DFT results

Crystal & Symmetry & System & Method & Result \\
\hline
NiGaZn2 & P4/mmm & under biaxial strain of +1.5% in the (001) plane & PET-OMAD-S (machine-learned potential) & mean atomic volume 13.7 Å3/atom \\
MoReS3Se & P3m1 & - & r2SCAN+SOC & N(E) within ~0.2 eV of E_F 0.405 states/eV per atom \\